PSI in C2/m
functional: HSE06+D3(BJ)
lowest q = 0 optical phonon frequency ν_opt (minus sign if imaginary): -185.9 cm^-1

Al₃BNP₃ in No. 8
functional: MS2
harmonic mean of the directional hole effective masses: 0.388 m_e